First-principles data

We ran r²SCAN on a palladium-for-copper substitution (Pd(Cu)) in Cu₂SiTe₄ in P4̄2m (1 in every 8 substituted) and found that its lattice constant a is 5.972 Å, its lattice constant c is 5.477 Å, its mean distance from the doped site to its 4 nearest neighbours is 2.592 Å and its change in volume per atom is 0.785 %.
We ran r2SCAN+rVV10 on Zn substituting for Tl (site 2 of 2) in Tl2O in R-3m (1 in 16) and found that its lattice constant a is 3.467 Å, its lattice constant c is 38.70 Å, its mean distance from the doped site to its 3 nearest neighbours is 1.913 Å and its change in volume per atom is -0.805 %.
We ran r2SCAN+D3(BJ) on Nb₂SSe₃ in P6̄m2 and found that its lattice constant a is 3.427 Å and its lattice constant c is 25.48 Å.
When a cadmium-for-silver substitution (Cd(Ag)) in Zr₂AgIn in P4/mmm (1 in every 8 substituted) is calculated with r²SCAN, the lattice constant a is 3.138 Å, the lattice constant c is 8.498 Å, the mean distance from the doped site to its 12 nearest neighbours is 3.071 Å and the change in volume per atom is 0.492 %.
We ran HSE06 on a hafnium-for-tantalum substitution (Hf(Ta)) in InTaO₄ in C2/m (1 in every 6 substituted) and found that its lattice constant a is 13.26 Å, its lattice constant b is 3.895 Å, its lattice constant c is 6.990 Å, its mean distance from the doped site to its 6 nearest neighbours is 2.076 Å and its change in volume per atom is 1.259 %.
We ran HSE06 on a scandium-for-niobium substitution (Sc(Nb)) in B-Nb₂O₅ in C2/c (1 in every 8 substituted) and found that its lattice constant a is 12.88 Å, its lattice constant b is 4.964 Å, its lattice constant c is 5.605 Å, its mean distance from the doped site to its 6 nearest neighbours is 2.095 Å and its change in volume per atom is 3.300 %.
We ran r²SCAN on an indium-for-mercury substitution (In(Hg)) in Ag₂HgSnTe₄ in I4̄2m (1 in every 4 substituted) and found that its lattice constant a is 6.553 Å, its lattice constant c is 12.78 Å, its mean distance from the doped site to its 4 nearest neighbours is 2.857 Å and its change in volume per atom is 0.558 %.
We ran r²SCAN on a copper-for-palladium substitution (Cu(Pd)) (12-fold site) in La₃Pd₅Si in C2/m (1 in every 20 substituted) and found that its lattice constant a is 10.66 Å, its lattice constant b is 13.23 Å, its lattice constant c is 7.497 Å, its mean distance from the doped site to its 2 nearest neighbours is 2.383 Å and its change in volume per atom is -0.214 %.
When Fe substituting for Al (site 2 of 7) in MoAl4 in Cm (1 in 24) is calculated with GGA-PBEsol, the lattice constant a is 5.230 Å, the lattice constant b is 17.62 Å, the lattice constant c is 5.166 Å, the mean distance from the doped site to its 13 nearest neighbours is 2.860 Å and the change in volume per atom is -0.905 %.
When Ba₂CaWO₆ in C2/m is calculated with r²SCAN, the lattice constant a is 10.30 Å, the lattice constant b is 5.943 Å, the lattice constant c is 5.978 Å, the density is 6.617 g/cm³, the mean distance to the nearest neighbour is 2.133 Å and the β of the conventional cell is 125.4 °.
We ran r²SCAN on As substituting for Bi (8-fold site) in Ba2MgBi2 in Cmc21 (1 in 12) and found that its lattice constant a is 4.987 Å, its lattice constant b is 18.73 Å, its lattice constant c is 8.544 Å, its mean distance from the doped site to its 8 nearest neighbours is 3.368 Å and its change in volume per atom is -1.759 %.
When Fe2CoSn3 in Cmmm is calculated with GGA-PBEsol, the lattice constant a is 5.109 Å, the lattice constant b is 9.247 Å, the lattice constant c is 4.263 Å, the density is 8.687 g/cm³, the mean distance to the nearest neighbour is 2.573 Å and the mean distance from Co to its 10 nearest neighbours is 2.611 Å.
When Sr₂Pt₃AuSi₄ in P4̄m2 is calculated with r²SCAN, the lattice constant a is 4.337 Å and the lattice constant c is 9.929 Å.
We ran r²SCAN on an aluminum-for-nickel substitution (Al(Ni)) in NbNi₂ in Fd3̄m (1 in every 16 substituted) and found that its lattice constant a is 6.756 Å, its mean distance from the doped site to its 6 nearest neighbours is 2.383 Å and its change in volume per atom is 1.053 %.
We ran r²SCAN on Sr3BiS4 in I4/mmm and found that its lattice constant a is 6.066 Å and its lattice constant c is 11.87 Å.
We ran r²SCAN on BaCaCdSb₂ in Cmc2₁ and found that its lattice constant a is 4.754 Å, its lattice constant b is 18.82 Å and its lattice constant c is 7.481 Å.
When a tungsten-for-vanadium substitution (W(V)) in VCr₂AlB₄ in Pmmm (1 in every 4 substituted) is calculated with r²SCAN, the lattice constant a is 2.948 Å, the lattice constant b is 2.960 Å, the lattice constant c is 8.083 Å, the mean distance from the doped site to its 12 nearest neighbours is 2.319 Å and the change in volume per atom is 1.228 %.
When InGaSTe in R3m is calculated with r2SCAN+D3(BJ), the lattice constant a is 3.987 Å, the lattice constant c is 24.83 Å, the density is 5.016 g/cm³, the mean distance to the nearest neighbour is 2.588 Å and the mean spacing of the layers is 8.277 Å.
When RhPd in P3m1 is calculated with r²SCAN, the lattice constant a is 2.724 Å, the lattice constant c is 8.922 Å, the density is 12.12 g/cm³, the mean distance to the nearest neighbour is 2.678 Å and the shortest distance between two atoms is 2.632 Å.
When Sn substituting for Ge (9-fold site) in BaPd6Ge4 in P-6m2 (1 in 12) is calculated with r²SCAN, the lattice constant a is 7.300 Å, the lattice constant c is 4.190 Å, the mean distance from the doped site to its 9 nearest neighbours is 2.715 Å and the change in volume per atom is 1.530 %.
When HfNb₆AlC₄ in P6̄m2 is calculated with r²SCAN, the lattice constant a is 3.139 Å and the lattice constant c is 19.67 Å.
We ran r²SCAN on a nickel-for-silicon substitution (Ni(Si)) in Ag₂ZnSiO₄ in Pc (1 in every 4 substituted) and found that its lattice constant a is 5.448 Å, its lattice constant b is 5.492 Å, its lattice constant c is 8.790 Å, its mean distance from the doped site to its 4 nearest neighbours is 1.822 Å and its change in volume per atom is 0.780 %.
We ran r2SCAN+D3(BJ) on a selenium substitutional (Se(P)) (site 4 of 4) in P in Amm2 (1 in every 24 substituted) and found that its lattice constant a is 3.249 Å, its lattice constant b is 9.853 Å, its lattice constant c is 7.958 Å, its mean distance from the doped site to its 3 nearest neighbours is 2.484 Å and its change in volume per atom is 0.270 %.
We ran r²SCAN on Y₄Au₃Zn in Pmm2 and found that its lattice constant a is 3.729 Å, its lattice constant b is 4.602 Å and its lattice constant c is 11.05 Å.